First-principles data

Calculations on the band of the scissor of SiH2 bonded to two Si (one mode per cell) at the reacting site after the step Si2H6(g) → Si2H5* + H* (at an adatom and the nearest rest atom (bare Si and bare Si)) on clean Si(111)-2×2 with adatoms (1.5 nm² cell) with rev-vdW-DF2 (remark: the product may have lower forms) yield a harmonic wavenumber of 879 1/cm.

Calculations on the band of the twist of SiH2 bonded to I and O (one mode per cell) at the reacting site after the step O-H* + SiH2I2 → O-SiH2I* + HI on amorphous SiO2 with 4.1 OH per nm² (1.5 nm² cell) with r2SCAN+rVV10 (remark: such values missed their lab check in r2SCAN+rVV10; one small patch, and a learned potential made the glass; the product may have lower forms) yield a harmonic wavenumber of 745 1/cm and a harmonic frequency with H replaced by D of 552 1/cm.